{"compound": "WC-type NbN", "space_group": "P-6m2", "system": "+3.6% shear strain between [1-100] and [11-20]", "method": "WC", "density of states within about 0.2 eV of the Fermi level [states/eV per atom]": 0.112, "energy relative to the unstrained cell [meV/atom]": 8.126, "shear stress [GPa]": 6.835}
{"compound": "L12-ordered Au3Ag", "method": "DFT (PBEsol)", "density of states within about 0.2 eV of the Fermi level [states/eV per atom]": 0.266, "shear modulus (Hill average) [GPa]": 30.73, "Young's modulus (Hill average) [GPa]": 86.62, "elastic constant C11 [GPa]": 183.0, "elastic constant C12 [GPa]": 147.8, "elastic constant C44 [GPa]": 44.63}
{"compound": "Ge2ScGaSe5", "space_group": "P3m1", "method": "rev-vdW-DF2", "remark": "doubtful", "density of states within about 0.2 eV of the Fermi level [states/eV per atom]": 0.103}
{"compound": "MgPt3N3F3", "space_group": "Pm", "system": "-2% equibiaxial strain in (001)", "method": "DFT-LDA", "density of states within about 0.2 eV of the Fermi level [states/eV per atom]": 0.310, "energy relative to the unstrained cell [meV/atom]": 12.64, "mean in-plane stress, positive in tension [GPa]": -7.253}
{"compound": "Mn2SeTe", "system": "sheet", "method": "DFT (PBEsol)", "density of states within about 0.2 eV of the Fermi level [states/eV per atom]": 0.565, "spin polarisation near the Fermi level [%]": 43.26, "largest spin moment on one atom [μB]": 1.478}
{"compound": "FeRhPtAl", "space_group": "Pmmm", "method": "LAK", "density of states within about 0.2 eV of the Fermi level [states/eV per atom]": 0.572, "mean Fermi velocity [10⁵ m/s]": 3.511, "spin polarisation near the Fermi level [%]": -69.28, "largest spin moment on one atom [μB]": 3.395}
{"compound": "W2Mo5", "space_group": "C2/m", "system": "under uniaxial strain of -0.5% in the [001] direction", "method": "DFT-LDA", "density of states within about 0.2 eV of the Fermi level [states/eV per atom]": 0.573}
{"compound": "NiCuAl2", "space_group": "Cm", "method": "RPBE", "density of states within about 0.2 eV of the Fermi level [states/eV per atom]": 0.237, "mean Fermi velocity [10⁵ m/s]": 8.093}
{"compound": "CoPd3AgCd3", "space_group": "P4mm", "method": "DFT (PBE)", "density of states within about 0.2 eV of the Fermi level [states/eV per atom]": 0.667, "spin polarisation near the Fermi level [%]": -53.80, "largest spin moment on one atom [μB]": 1.718}
{"compound": "CdSnSe2", "space_group": "P4mm", "method": "DFT (PBE)", "remark": "doubtful", "density of states within about 0.2 eV of the Fermi level [states/eV per atom]": 0.210}
{"compound": "NbMoSe3Te", "space_group": "P3m1", "method": "rev-vdW-DF2", "density of states within about 0.2 eV of the Fermi level [states/eV per atom]": 0.660}
{"compound": "monoclinic CoGe", "space_group": "C2/m", "system": "-1.2% biaxial strain in the (001) plane", "method": "DFT (PBEsol)", "density of states within about 0.2 eV of the Fermi level [states/eV per atom]": 0.541, "energy relative to the unstrained cell [meV/atom]": 4.009, "mean in-plane stress, positive in tension [GPa]": -4.051}
{"compound": "HfTiSi2", "space_group": "Cmmm", "method": "revTPSS", "density of states within about 0.2 eV of the Fermi level [states/eV per atom]": 0.524}
{"compound": "delafossite PdCoO2", "method": "DFT (PBE)", "remark": "doubtful", "density of states within about 0.2 eV of the Fermi level [states/eV per atom]": 0.143}
{"compound": "AgSbSSe", "space_group": "R3m", "system": "cell parameters taken from AgAuSSe", "method": "DFT (PBEsol)", "density of states within about 0.2 eV of the Fermi level [states/eV per atom]": 0.448, "mean Fermi velocity [10⁵ m/s]": 3.780}
{"compound": "WMo2", "space_group": "P-3m1", "method": "DFT (PBEsol)", "density of states within about 0.2 eV of the Fermi level [states/eV per atom]": 0.554, "mean Fermi velocity [10⁵ m/s]": 7.655}
{"compound": "Zn4Se3S", "space_group": "Pm-3m", "method": "DFT (PBEsol)", "density of states within about 0.2 eV of the Fermi level [states/eV per atom]": 0.262}
{"compound": "PtNiAl3", "space_group": "P3m1", "system": "at p = 8 GPa", "method": "DFT (PBEsol)", "density of states within about 0.2 eV of the Fermi level [states/eV per atom]": 0.202}
{"compound": "CaMnFeP2", "space_group": "I-4m2", "system": "cell parameters taken from CaMnFeAs2", "method": "LAK", "density of states within about 0.2 eV of the Fermi level [states/eV per atom]": 0.578, "spin polarisation near the Fermi level [%]": 3.81, "largest spin moment on one atom [μB]": 3.023}
{"compound": "Fe2SeTe", "space_group": "P3m1", "method": "LDA (VWN)", "density of states within about 0.2 eV of the Fermi level [states/eV per atom]": 1.665, "mean Fermi velocity [10⁵ m/s]": 1.061, "largest spin moment on one atom [μB]": 2.605}
{"compound": "TiWO5", "space_group": "Amm2", "system": "-2.4% equibiaxial strain in (001)", "method": "vdW-DF-C09", "remark": "doubtful", "density of states within about 0.2 eV of the Fermi level [states/eV per atom]": 0.100}
{"compound": "HfTiNbN3", "space_group": "Imm2", "method": "DFT (PBE)", "density of states within about 0.2 eV of the Fermi level [states/eV per atom]": 0.365}
{"compound": "PtNiCo3", "space_group": "P3m1", "system": "cell parameters taken from PtNiAl3", "method": "AM05", "remark": "doubtful: a control may not isolate what it is meant to, or may not be quite as described", "density of states within about 0.2 eV of the Fermi level [states/eV per atom]": 1.466}
{"compound": "CuZn4", "space_group": "C2/m", "system": "under uniaxial strain of +2% in the [100] direction", "method": "AM05", "density of states within about 0.2 eV of the Fermi level [states/eV per atom]": 0.179}
{"compound": "rock-salt ZrN", "system": "-2.4% [001] uniaxial strain, lateral dimensions fixed", "method": "DFT (PBE)", "density of states within about 0.2 eV of the Fermi level [states/eV per atom]": 0.324, "mean Fermi velocity [10⁵ m/s]": 10.26, "energy relative to the unstrained cell [meV/atom]": 12.75, "uniaxial stress, positive in tension [GPa]": -14.34}
{"compound": "La2CoNiSe6", "space_group": "R-3", "system": "+3% shear strain between [1-100] and [0001]", "method": "DFT (PBE)", "density of states within about 0.2 eV of the Fermi level [states/eV per atom]": 0.595, "spin polarisation near the Fermi level [%]": -13.18, "largest spin moment on one atom [μB]": 0.381, "energy relative to the unstrained cell [meV/atom]": 0.949, "shear stress [GPa]": 0.470}
{"compound": "C15 CaIr2", "space_group": "Fd-3m", "method": "vdW-DF2", "density of states within about 0.2 eV of the Fermi level [states/eV per atom]": 1.090, "shear modulus (Hill average) [GPa]": 46.72, "Young's modulus (Hill average) [GPa]": 125.4, "elastic constant C11 [GPa]": 177.9, "elastic constant C12 [GPa]": 109.7, "elastic constant C44 [GPa]": 57.71}
{"compound": "HfSnSe2Te2", "space_group": "P-6m2", "system": "at 3 GPa", "method": "DFT (PBE)", "density of states within about 0.2 eV of the Fermi level [states/eV per atom]": 0.390}
{"compound": "Nb2Mo2Se5S", "space_group": "Pm", "system": "+1.6% equibiaxial strain in (001)", "method": "GFN1-xTB (tight binding)", "density of states within about 0.2 eV of the Fermi level [states/eV per atom]": 0.505, "energy relative to the unstrained cell [meV/atom]": 3.566, "mean in-plane stress, positive in tension [GPa]": 1.675}
{"compound": "Fe3Co2Pt", "space_group": "P-3m1", "method": "DFT (PBEsol)", "density of states within about 0.2 eV of the Fermi level [states/eV per atom]": 1.054, "spin polarisation near the Fermi level [%]": -73.27, "largest spin moment on one atom [μB]": 2.742}
{"compound": "TaSiC2", "space_group": "R3m", "method": "DFT-LDA", "density of states within about 0.2 eV of the Fermi level [states/eV per atom]": 0.389, "mean Fermi velocity [10⁵ m/s]": 3.714, "shear modulus (Hill average) [GPa]": 95.76, "Young's modulus (Hill average) [GPa]": 250.8, "elastic constant C11 [GPa]": 409.6, "elastic constant C12 [GPa]": 128.2}
{"compound": "Ag3In4Sb", "space_group": "Pm", "system": "+2.25% shear strain between [100] and [010]", "method": "DFT (PBEsol)", "density of states within about 0.2 eV of the Fermi level [states/eV per atom]": 0.367, "energy relative to the unstrained cell [meV/atom]": 0.496, "shear stress [GPa]": 0.321}